| Crystal | System | Method | Remark | Result |
|---|---|---|---|---|
| reaction Ru(CH2CHCH2)2(cod)* → Ru(cyclo[CCH2CH2CHCHCH2CH2CH])(CH2CHCH2)2* + H* on Ru(0001) precovered with 10.1 H per nm² | 1.59 nm² cell, cod: 1,5-cyclooctadiene | harmonic transition-state theory on rev-vdW-DF2 | this method missed its lab check on clean surfaces' barriers; the search may have missed a lower arrangement of the layer; any barrier to entering the layer is left out; may be too fast, as any rise to the separated fragments isn't counted | decadic logarithm of the reactive sticking coefficient at 300 °C in the absence of blocking by the layer -2.3 |
| reaction Mo(PhMe)2* → Mo(cyclo[C(CH2)CHCHCHCHCH])(PhMe)* + H* on Mo(110) precovered with 9.1 CO per nm² | simulation cell of 1.75 nm² in the surface plane | harmonic transition-state theory on RPBE//rev-vdW-DF2 | any barrier to entering the layer is left out; may be too fast, as any rise to the separated fragments isn't counted | decadic logarithm of the reactive sticking coefficient at 300 °C in the absence of blocking by the layer -19.1 |
| reaction Ti(N(CH3)2)2Cl2* → Ti(N(CH3)2)Cl2* + N(CH3)2* on Si-terminated C54-TiSi2(111) precovered with 17.6 Ti per nm² | simulation cell of 1.36 nm² in the surface plane | harmonic transition-state theory on RPBE//rev-vdW-DF2 | the program warned about an electronic state; may be too fast, as any rise to the separated fragments isn't counted | log10 of the reactive sticking probability at 300 °C 0.0 |
| elementary step HCOOH(ad) → HCOO(ad) + H(ad) on acac-modified Rh(211) (ligand density 1.7 nm⁻²) | 1.78 nm² cell, acac: acetylacetonate | harmonic transition-state theory on r2SCAN+rVV10//rev-vdW-DF2 | the same calculation in rev-vdW-DF2 missed its lab check on clean surfaces' barriers; any barrier to entering the layer is left out; the slab's lower magnetic state isn't used | decadic logarithm of the reactive sticking coefficient at 300 °C in the absence of blocking by the layer 0.0 |
| Cl loss from Ta(CH3)3Cl2* to give Ta(CH3)3Cl* and Cl* on the Al-terminated (110) facet of Al3Ta already carrying 17.2 H adatoms per nm² | simulation cell of 1.4 nm² in the surface plane | harmonic transition-state theory on RPBE//rev-vdW-DF2 | the barrier may be too high, as the path starts above the reactants' lowest state; the surface itself rearranges; the layer rearranges into a higher form than its reference, and a lower one may exist; the search may have missed a lower arrangement of the layer; may include a further rebuilding of the surface; any barrier to entering the layer is left out; may be too fast, as any rise to the separated fragments isn't counted | decadic logarithm of the reactive sticking coefficient at 300 °C in the absence of blocking by the layer -18.5 |
| elementary step RuCl2(CO)3* ⟶ RuCl2(CO)2* + CO* on RuAl(100) (Al termination) precovered with 3.7 C2H5/nm² | simulation cell of 1.07 nm² in the surface plane | harmonic transition-state theory on RPBE//rev-vdW-DF2 | may be too fast, as any rise to the separated fragments isn't counted | decadic logarithm of the reactive sticking coefficient at 300 °C in the absence of blocking by the layer -7.6 |
| O transfer to the surface (WOCl4* → WCl4* + O*) on the Si-terminated (112) slab of tetragonal WSi2 with a preadsorbed Cl layer of 6.4 atoms nm⁻² | simulation cell of 1.24 nm² in the surface plane | harmonic transition-state theory on rev-vdW-DF2 | this method missed its lab check on clean surfaces' barriers; the layer has a lower arrangement that the search missed; the saddle has no imaginary mode on a rigid slab; the surface itself rearranges; the layer rearranges into a higher form than its reference, and a lower one may exist; may include a further rebuilding of the surface; DFT didn't follow the whole path; the saddle is mainly another motion than the bond's breaking; may be too fast, as any rise to the separated fragments isn't counted | decadic logarithm of the reactive sticking coefficient at 300 °C in the absence of blocking by the layer -14.2 |
| reaction Ni(dmap)2* → Ni(dmap)* + dmap* on Ni/Si-terminated NiSi(111) precovered with 10.4 O per nm² | 1.54 nm² cell, dmap: 1-dimethylamino-2-propoxide | harmonic transition-state theory on optB88-vdW//rev-vdW-DF2 | the same calculation in rev-vdW-DF2 missed its lab check on clean surfaces' barriers; the layer has a lower arrangement that the search missed; the barrier may be far too high, as the path may not begin at the reactant's lowest pose; the surface itself rearranges; counts from the reactant's rearranged layer; the top may be too high, as its layer is in a higher form than the reactant's; may include a further rebuilding of the surface; a lower path may have been missed; any barrier to entering the layer is left out | decadic logarithm of the reactive sticking coefficient at 300 °C in the absence of blocking by the layer 0.0 |
| reaction chd* → cyclo[CH2CHCHCHCHCH]* + H* on Ir(111) precovered with 1.9 (EtCp) per nm² | 1.61 nm² cell, chd: 1,3-cyclohexadiene | harmonic transition-state theory on RPBE//rev-vdW-DF2 | any barrier to entering the layer is left out; may be too fast, as any rise to the separated fragments isn't counted | decadic logarithm of the reactive sticking coefficient at 300 °C in the absence of blocking by the layer -7.8 |
| reaction Ni(CH2CHCH2)(Cp)* → Ni(CH2CHCH2)* + (Cp)* on Si-terminated NiSi2(111) precovered with 5.2 I per nm² | simulation cell of 1.15 nm² in the surface plane | harmonic transition-state theory on r2SCAN+rVV10//rev-vdW-DF2 | the same calculation in rev-vdW-DF2 missed its lab check on clean surfaces' barriers; any barrier to entering the layer is left out; DFT didn't follow the whole path; may be too fast, as any rise to the separated fragments isn't counted | decadic logarithm of the reactive sticking coefficient at 300 °C in the absence of blocking by the layer -4.0 |
| Si3H8(ads) → SiH3SiHSiH3(ads) + H(ads) on tetragonal MoSi2(110) (Mo/Si termination) | - | harmonic transition-state theory on RPBE//rev-vdW-DF2 | it probably has a faster way to split | log10 of the reactive sticking probability at 300 °C 0.0 |
| Ni(CH2CHCH2)2* scission to Ni(CH2CHCH2)(CH2CCH2)* + H* over Ni-terminated δ-phase Ni2Si (100) (lattice axes b < a < c) carrying 2.9 preadsorbed N(CH3)2 per nm² | simulation cell of 1.05 nm² in the surface plane | harmonic transition-state theory on RPBE//rev-vdW-DF2 | the layer rearranges into a higher form than its reference, and a lower one may exist; may be too fast, as any rise to the separated fragments isn't counted | decadic logarithm of the reactive sticking coefficient at 300 °C in the absence of blocking by the layer -20.9 |